DFT results

| formula | symmetry | theory | near-Fermi-level density of states (DOS, window half-width ≈ 0.2 eV) [states/eV per atom] |
|---|---|---|---|
| Pd4Cd5 | C2/m | r²SCAN | 0.304 |